Calculated properties

Calculations on kesterite CZGeS ((110) in-plane biaxial strain of +1.5%) with DFT-PBEsol yield a volume of 18.5 Å³ per atom.